r2SCAN-D4//PBE0-D3(BJ) run on the gas-phase reaction VCl → V + Cl (remark: a ground state's spin is unsure) finished: BDE at 298 K = 481.0 kJ mol⁻¹
ωB97M(2)//PBE0-D3(BJ) run on gas-phase reaction CrF2 → CrF + F finished: BDE at 298 K = 505.5 kJ mol⁻¹
CCSD(T)//PBE0-D3(BJ) run on gas-phase reaction ZnEt2(PMe3) → ZnEt2 + PMe3 (remark: not checked against measurements) finished: BDE at 298 K = 34.0 kJ mol⁻¹
ωB97M-V//PBE0-D3(BJ) run on gas-phase reaction Hf(NMe2)3(OAc) → Hf(NMe2)3 + OAc (remark: not checked against measurements; the functionals disagree widely) finished: BDE at 298 K = 579.1 kJ mol⁻¹, reaction Gibbs energy, Δ_rG, at T = 298 K and p = 1 bar = 522 kJ mol⁻¹, reaction Gibbs energy, Δ_rG, at T = 500 K and p = 1 bar = 482 kJ mol⁻¹, reaction Gibbs energy, Δ_rG, at T = 700 K and p = 1 bar = 443 kJ mol⁻¹
ωB97M(2)//PBE0-D3(BJ) run on gas-phase reaction TaF5(SMe2) → TaF5 + Me2S (remark: not checked against measurements) finished: BDE at 298 K = 100.7 kJ mol⁻¹
PBE0-D3(BJ) run on gas-phase reaction NbCl4(NEtMe) → NbCl4 + NEtMe (remark: not checked against measurements) finished: BDE at 298 K = 235.3 kJ mol⁻¹, reaction entropy at a temperature of 298 K and a pressure of 1 bar = 192 J/(mol K)
PBE0-D3(BJ) run on gas-phase reaction InF3(CO) → InF3 + CO (remark: this method missed its lab check) finished: BDE at 298 K = 45.6 kJ mol⁻¹, reaction entropy at a temperature of 298 K and a pressure of 1 bar = 122 J/(mol K)
r2SCAN-D4//PBE0-D3(BJ) run on gas-phase reaction SiH3(NSi2H6) → SiH2(NSi2H6) + H, NSi2H6: disilylamido finished: BDE at 298 K = 363.1 kJ mol⁻¹
r2SCAN-D4//PBE0-D3(BJ) run on gas-phase reaction BiMe2(NMe2) → BiMe2 + NMe2 (remark: not checked against measurements) finished: BDE at 298 K = 160.6 kJ mol⁻¹
PBE0-D3(BJ) run on gas-phase reaction CoCl2 → CoCl + Cl finished: BDE at 298 K = 417.9 kJ mol⁻¹, reaction entropy at a temperature of 298 K and a pressure of 1 bar = 122 J/(mol K)
ωB97M(2)//PBE0-D3(BJ) run on the gas-phase reaction Si(OH)(OtBu)3 → Si(OH)(OtBu)2 + OtBu (remark: not checked against measurements) finished: BDE at 298 K = 531.1 kJ mol⁻¹
ωB97M-V//PBE0-D3(BJ) run on gas-phase reaction Sn(OtBu)4 → Sn(OtBu)3 + OtBu (remark: not checked against measurements) finished: BDE at 298 K = 331.6 kJ mol⁻¹, reaction Gibbs energy, Δ_rG, at T = 298 K and p = 1 bar = 269 kJ mol⁻¹, reaction Gibbs energy, Δ_rG, at T = 500 K and p = 1 bar = 224 kJ mol⁻¹, reaction Gibbs energy, Δ_rG, at T = 700 K and p = 1 bar = 179 kJ mol⁻¹
ωB97M-V//PBE0-D3(BJ) run on the gas-phase reaction SeH(iPr) → SeH + iPr finished: BDE at 298 K = 249.8 kJ mol⁻¹, reaction Gibbs energy, Δ_rG, at T = 298 K and p = 1 bar = 202 kJ mol⁻¹, reaction Gibbs energy, Δ_rG, at T = 500 K and p = 1 bar = 171 kJ mol⁻¹, reaction Gibbs energy, Δ_rG, at T = 700 K and p = 1 bar = 139 kJ mol⁻¹
ωB97M-V//PBE0-D3(BJ) run on gas-phase reaction WCl4(NMe2)2 → WCl3(NMe2)2 + Cl (remark: unsure, as CCSD(T) disagrees) finished: BDE at 298 K = 225.8 kJ mol⁻¹, reaction Gibbs energy, Δ_rG, at T = 298 K and p = 1 bar = 185 kJ mol⁻¹, reaction Gibbs energy, Δ_rG, at T = 500 K and p = 1 bar = 156 kJ mol⁻¹, reaction Gibbs energy, Δ_rG, at T = 700 K and p = 1 bar = 127 kJ mol⁻¹
ωB97M-V//PBE0-D3(BJ) run on the gas-phase reaction AlH3(NMe3) → AlH2(NMe3) + H (remark: not checked against measurements) finished: BDE at 298 K = 380.9 kJ mol⁻¹, reaction Gibbs energy, Δ_rG, at T = 298 K and p = 1 bar = 343 kJ mol⁻¹, reaction Gibbs energy, Δ_rG, at T = 500 K and p = 1 bar = 317 kJ mol⁻¹, reaction Gibbs energy, Δ_rG, at T = 700 K and p = 1 bar = 291 kJ mol⁻¹
r2SCAN-D4//PBE0-D3(BJ) run on gas-phase reaction Hf(OMe)4(OH2) → Hf(OMe)4 + H2O (remark: not checked against measurements) finished: BDE at 298 K = 46.5 kJ mol⁻¹
ωB97M(2)//PBE0-D3(BJ) run on gas-phase reaction SiF3(OMe) → SiF3 + OMe (remark: not checked against measurements) finished: BDE at 298 K = 522.3 kJ mol⁻¹
PBE0-D3(BJ) run on gas-phase reaction HfPhCl3 → HfCl3 + Ph (remark: not checked against measurements) finished: BDE at 298 K = 353.4 kJ mol⁻¹, reaction entropy at a temperature of 298 K and a pressure of 1 bar = 163 J/(mol K)
ωB97M-V//PBE0-D3(BJ) run on gas-phase reaction AlEt3(SMe2) → AlEt3 + Me2S (remark: this method missed its lab check) finished: BDE at 298 K = 73.8 kJ mol⁻¹, reaction Gibbs energy, Δ_rG, at T = 298 K and p = 1 bar = 24 kJ mol⁻¹, reaction Gibbs energy, Δ_rG, at T = 500 K and p = 1 bar = -10 kJ mol⁻¹, reaction Gibbs energy, Δ_rG, at T = 700 K and p = 1 bar = -43 kJ mol⁻¹
ωB97M(2)//PBE0-D3(BJ) run on the gas-phase reaction InH2(NEtMe) → InH2 + NEtMe (remark: not checked against measurements) finished: BDE at 298 K = 274.4 kJ mol⁻¹
PBE0-D3(BJ) run on gas-phase reaction SiMe3(nBu) → SiMe3 + nBu finished: BDE at 298 K = 354.1 kJ mol⁻¹, reaction entropy at a temperature of 298 K and a pressure of 1 bar = 194 J/(mol K)
ωB97M(2)//PBE0-D3(BJ) run on gas-phase reaction Hf(OMe)4 → Hf(OMe)3 + OMe (remark: not checked against measurements) finished: BDE at 298 K = 484.6 kJ mol⁻¹
r2SCAN-D4//PBE0-D3(BJ) run on the gas-phase reaction Cu(nacnac)(NCMe) → Cu(nacnac) + MeCN, NCMe: acetonitrile, nacnac: N,N'-dimethyl-2,4-pentanediiminato (remark: this method missed its lab check) finished: BDE at 298 K = 108.2 kJ mol⁻¹
ωB97M(2)//PBE0-D3(BJ) run on gas-phase reaction ZnBr → Zn + Br finished: BDE at 298 K = 162.8 kJ mol⁻¹
ωB97M(2)//PBE0-D3(BJ) run on gas-phase reaction LaCp2Ph → LaCp2 + Ph (remark: not checked against measurements) finished: BDE at 298 K = 331.7 kJ mol⁻¹
r2SCAN-D4//PBE0-D3(BJ) run on the gas-phase reaction GaF2 → GaF + F (remark: not checked against measurements) finished: BDE at 298 K = 302.6 kJ mol⁻¹
PBE0-D3(BJ) run on gas-phase reaction InF2(OH) → InF(OH) + F (remark: not checked against measurements) finished: BDE at 298 K = 418.8 kJ mol⁻¹, reaction entropy at a temperature of 298 K and a pressure of 1 bar = 132 J/(mol K)
ωB97M-V//PBE0-D3(BJ) run on gas-phase reaction BMe2(NHEt) → BMe2 + NHEt (remark: not checked against measurements) finished: BDE at 298 K = 548.5 kJ mol⁻¹, reaction Gibbs energy, Δ_rG, at T = 298 K and p = 1 bar = 493 kJ mol⁻¹, reaction Gibbs energy, Δ_rG, at T = 500 K and p = 1 bar = 453 kJ mol⁻¹, reaction Gibbs energy, Δ_rG, at T = 700 K and p = 1 bar = 414 kJ mol⁻¹
ωB97M(2)//PBE0-D3(BJ) run on the gas-phase reaction SnCl4(NCMe) → SnCl4 + MeCN, NCMe: acetonitrile (remark: not checked against measurements) finished: BDE at 298 K = 24.9 kJ mol⁻¹
PBE0-D3(BJ) run on gas-phase reaction Se(SiH3)2 → Se(SiH3) + SiH3 finished: BDE at 298 K = 313.9 kJ mol⁻¹, reaction entropy at a temperature of 298 K and a pressure of 1 bar = 150 J/(mol K)
CCSD(T)//PBE0-D3(BJ) run on gas-phase reaction Ti(OMe)4 → Ti(OMe)3 + OMe (remark: not checked against measurements) finished: BDE at 298 K = 396.4 kJ mol⁻¹
CCSD(T)//PBE0-D3(BJ) run on gas-phase reaction Nb(NH2)5 → Nb(NH2)4 + NH2 (remark: not checked against measurements) finished: BDE at 298 K = 278.2 kJ mol⁻¹